Calculated properties

bixbyite In2O3 (Ia-3), Mo on In's site next to interstitial F, charge 0, spin 1, on the In site with 6 O at a mean 2.19 Å, about C1 symmetry, nucleus: In with 6 O at 2.13 to 2.23 Å, 3.4 Å from the atom with the most spin | PBEsol on HSE06 geometries | quadrupolar coupling constant CQ of ¹¹⁵In: 115 MHz | atomic spin population (Voronoi partitioning): 0.009 electrons